First-principles data

Calculations on Mg in solid solution in cobalt disilicide in Fm-3m, no. 225 (Δμi ≤ 0 and vacancy E_f ≥ 0 as the only bounds on the rich limits, no limits from other compounds) with PBEsol on r²SCAN geometries (remark: the same calculation in r2SCAN missed its lab check; this route is in doubt) yield an equilibrium activation energy for diffusion by the Si vacancy mechanism, relative to its most stable site (Co-rich limit) of 3.17 eV and a Si-rich equilibrium activation enthalpy of diffusion via V_Si, with its most stable site as the zero of energy of 4.34 eV.